Task: estimate the ωB97X-D3(BJ) result for gaseous Nb(OH)4⁺ (singlet, cation of: tetrahydroxoniobium).
Answer: Hirshfeld charge on the Nb atom 1.23 e and Hirshfeld charge on each hydroxo ligand -0.06 e